Task: estimate the r2SCAN+rVV10 result for a free-standing (111) slab of polar orthorhombic (Pca21) ZrO2 with 5 cation layers (polarization axis c, +1.5% applied biaxial strain, adsorbate-free) (remark: not checked against measurements).
Answer: parent-crystal energy at the film's strain, referenced to the bulk monoclinic P21/c phase at zero strain 51.1 meV per cation and vacuum level offset ΔE_vac (positive polar face minus negative polar face) -1.18 eV

Task: estimate the PBEsol on r2SCAN+rVV10 geometries result for a freestanding (101)-oriented tetragonal Hf0.5Zr0.5O2 (P42/nmc) thin film with a thickness of 5 cation layers (Miller indices referred to a 3.6 × 3.6 × 5.2 Å cell, alternating Hf and Zr planes, under +1.5% biaxial strain, clean surfaces) (remark: not checked against measurements).
Answer: parent-crystal energy at the film's strain, referenced to the bulk monoclinic P21/c phase at zero strain 118.3 meV per cation